Calculated properties

Q: What does r2SCAN give for a nearest-neighbor Si$_{In}$–Mg$_{In}$ pair in zinc-blende InP (charge 0, Cs symmetry) (remark: further local modes may be missing)?
A: The mean distance from Si to 4 P neighbours (for the defect's Si, 64-site cell, one k-point) is 2.311 Å, the mean distance from Mg to 4 P neighbours (for the defect's Mg, 64-site cell, one k-point) is 2.541 Å and the net spin moment is 0 μB.